SrCuHg2F8 [P-1] by DFT-HSE06 → theoretical band-gap energy 3.89 eV
La2Pd2O5 [P42/m] by DFT-HSE06 → theoretical band-gap energy 2.87 eV
hafnium tantalum copper silicide HfTaCu2Si4 [P4mm] by DFT-r2SCAN → theoretical band-gap energy 0.00 eV
yttrium silver fluoride YAgF4 [I41md] by DFT-HSE06 → theoretical band-gap energy 4.26 eV
Sr2InSbTe5 [Cmc21] by DFT-HSE06 → theoretical band-gap energy 1.17 eV
sodium promethium magnesium bromide NaPmMgBr6 [P-31c] by DFT-HSE06 (remark: 4f levels left out) → theoretical band-gap energy 5.10 eV
cesium calcium hydride Cs2CaH4 [I4/mmm] by DFT-HSE06 → theoretical band-gap energy 4.07 eV
NiPtTaO6 [P42nm] by r²SCAN+U → theoretical band-gap energy 0.00 eV